Al₃CrO₆ [R3] / PBE / density 4.20 g/cm³ / energy above competing phases 27 meV/atom / cohesive energy 6.02 eV/atom